Simulation summary

DFT (LDA) gives a (110)-oriented Ba3 N2 O1 Zn1 surface in P4/mmm (14.4-Å-thick slab) an IP of 2.7 eV. hybrid DFT (HSE06) gives the point defect Pd_Si (6-fold site) in γ-silicon nitride (dopant: Pd, 16.7%) a calculated width of the largest electronic gap close to EF of 2.483 eV and a calculated gap between the highest occupied and lowest unoccupied levels of 2.483 eV. When undoped Si3N4 (c (cubic), Fd-3m) is measured, the band gap is 4.8 eV. hybrid DFT (HSE06) gives the point defect V_Cd (q = 0) (site 4 of 4) in ordered Mg0.25Cd0.5Zn0.25O in Cm (calculated in a cell of 32 atoms) (remark: doubtful) a calculated width of the largest electronic gap close to EF of 0.681 eV. DFT (r2SCAN) predicts that a (110)-oriented Bi1 Ir1 Th1 surface in F-43m (7.2-Å-thick slab) has a calculated energy band gap of 0.0 eV. DFT (r2SCAN) gives the point defect Bi_Hg in Hg1 Mg1 Te3 Zn1 in Cm (substitution level 1/6) an a of 14.94 Å, a lattice parameter b of 4.520 Å, a unit-cell parameter c of 6.462 Å, an average distance from the dopant site to its 4 nearest neighbors of 3.126 Å and a relative change in volume per atom of 1.342 %. r2SCAN+SOC gives a (10-11)-oriented La2 Pd6 Sn1 surface in P-3m1 (7.7-Å-thick slab) a work function of 2.8 eV. MS1 predicts that Pd substituting for Ni in Ti2Ni in Fd-3m (1 in 8) (remark: doubtful: it includes the strain energy of another functional's geometry) has a ΔE_sub of -0.5 eV. TM gives Zn2Cu3NiSe8 in Imm2 (remark: doubtful: it includes the strain energy of another functional's geometry) a mixing energy relative to Zn5NiSe8 and Cu5NiSe8 in the F-43m structure of 7.857 meV atom⁻¹.